(1 1 1) Pt2ZrIn surface (Fm-3m, no. 225), In-terminated, with Pt beneath | r²SCAN | work function φ 4.1 eV
(10-11) Sc2HfN2 surface (R-3m, no. 166), Sc-terminated, with N and Hf beneath | r²SCAN | work function φ 3.2 eV
HfZr3N4 (R-3m), (10-11) surface, ending in half a plane of Zr over N, Zr, N and Hf | r²SCAN | work function φ 3.8 eV
(11-20) Sc3RhGa3Ge2 surface (P-62m, no. 189), Ga-terminated, with 2 Sc beneath | r²SCAN | work function φ 3.2 eV
(1 1 1) Ru2AlSn surface (Fm-3m, no. 225), terminated by half a layer of Ru, with Al beneath | r²SCAN | work function φ 4.6 eV
(2 1 1) YPd2O4 surface (I4_1/a, no. 88), Pd-terminated, with 2 O beneath | r²SCAN | work function φ 4.7 eV
(1 0 0) Sc5Ir4Si10 surface (P4/mbm, no. 127), Si-terminated, with Ir and ScSi2 beneath | r²SCAN | work function φ 4.7 eV
(0 0 1) Sr2AuAl7 surface (P4mm, no. 99), Al-terminated, with 2 Al and Au beneath | r²SCAN | work function φ 3.9 eV